Computed values

We ran revPBE+D3(BJ) on Ga3As2Sb (P3m1) and found that its theoretical electronic gap between occupied and empty levels is 0.000 eV.
When a neutral As vacancy (next to 3 Al and 1 Ga) in GaAl2As3 (P3m1) (24-atom cell) is calculated with B3LYP, the theoretical electronic gap between occupied and empty levels is 0.000 eV.
When P substituting for S in AsSbSTe2 (R3m) (1 in 7) is calculated with optB86b-vdW, the theoretical electronic gap between occupied and empty levels is 0.000 eV.
We ran DFT-PBEsol on Si substituting for N in body-centered tetragonal lithium nitridoborate (1 in every 8 substituted) and found that its theoretical electronic gap between occupied and empty levels is 0.000 eV.
We ran DFT-PBE on Bi substituting for S (site 1 of 5) in ordered Cd0.6Hg0.4S (#160) (dopant: Bi, 5%) (remark: doubtful: the moment doesn't fit the electron count, so bands are partly filled on this k-mesh) and found that its theoretical electronic gap between occupied and empty levels is 0.000 eV.
We ran DFT-HSE06 on I substituting for S (site 3 of 4) in ordered Hf0.5Zr0.5S2 (#164) (1 in every 24 substituted) and found that its theoretical electronic gap between occupied and empty levels is 0.000 eV.